Simulation summary

KVP (space group P4/nmm, No. 129); DFT-r2SCAN; formation energy: -0.64 eV atom⁻¹
CrO(SeO3) (space group P2_1/m, No. 11); DFT-r2SCAN; formation energy: -1.38 eV atom⁻¹
Fe4Ni5Si3 (space group Imm2, No. 44); DFT-r2SCAN; formation energy: -0.31 eV atom⁻¹
Cs2NaVO4 (space group Cmc2_1, No. 36); DFT-PBE; formation energy: -2.16 eV atom⁻¹
GdMgTl2 (space group Fm-3m, No. 225); DFT (LDA); formation energy: -0.36 eV atom⁻¹
HfTaVO6 (space group P312); DFT-PBE; formation energy: -2.83 eV atom⁻¹
SrGeIrO6 (space group P312, No. 149); DFT-r2SCAN; formation energy: -1.72 eV atom⁻¹
Hg9Cd (space group R32); DFT-r2SCAN; formation energy: 0.02 eV atom⁻¹
PaCo2Si2 (space group I4/mmm, No. 139); DFT-r2SCAN; formation energy: -0.71 eV atom⁻¹
Lu3Mg2CrS8 (space group R-3m, No. 166); DFT-r2SCAN; formation energy: -1.89 eV atom⁻¹
Be6CN3 (space group R-3m); DFT-r2SCAN; formation energy: -0.78 eV atom⁻¹
Ta5GaB2 (space group I4/mcm, No. 140); DFT-PBE; formation energy: -0.51 eV atom⁻¹
CsNaLa2O4 (space group P2/m); r2SCAN+rVV10; formation energy: -2.79 eV atom⁻¹
hR24-WB3; DFT-r2SCAN; formation energy: -0.31 eV atom⁻¹
LiMn5Ge2 (space group I-42d, No. 122); DFT-PBE; formation energy: -0.07 eV atom⁻¹
RuRh4Ga5 (space group C2/m, No. 12); DFT-r2SCAN; formation energy: -0.69 eV atom⁻¹